First-principles data

With r²SCAN+rVV10, we obtain for an F atom (bonded to N; one of 3 alike) of intact adsorbed NF3 on bare RuAl(110) (coverage 1.00 per nm²) (remark: at best metastable, as a reacted form is lower) a bond length F-N of 1.42 Å and a height above the adsorbate-free surface's top heavy atom of 2.9 Å.

Calculations on the F_i defect in wurtzite gallium nitride (defect charge +1, C1 point symmetry) with DFT (r2SCAN) yield a bond length F-N (at the defect) of 1.517 Å and a net spin moment of 0 μB.

Calculations on an F atom (in F2N; bonded to N; accepting an H bond from O) of reacted NF3 (split into F2N (on Ti) and F (on Ti)) on (111)-oriented TiN with O on every N site of the next growth layer and H attached to one of every three such O atoms (areal coverage of 1.08 per square nanometer) with r²SCAN+rVV10 (remark: an idealized termination; other products may be lower) yield a bond length F-N of 1.41 Å, a hydrogen-bond length from H to its acceptor (accepted from O) of 1.75 Å and a height above the adsorbate-free surface's top heavy atom of 2.6 Å.

With r²SCAN+rVV10, we obtain for an F atom (bonded to N; one of 3 alike) of intact adsorbed NF3 on hydroxylated monoclinic HfO2(-111), with 2.3 terminal OH and 2.3 bridging OH per nm² (coverage 0.76 per nm²) (remark: at best metastable, as a reacted form is lower) a bond length F-N of 1.36 Å and a height above the adsorbate-free surface's top heavy atom of 1.4 Å.